Computed values

TaVN (space group #156), neutral vanadium-site vacancy (v_{V}), 27-atom cell; r2SCAN; density of electronic states g(E) within roughly 0.4 eV on either side of the Fermi level 0.499 states/eV per atom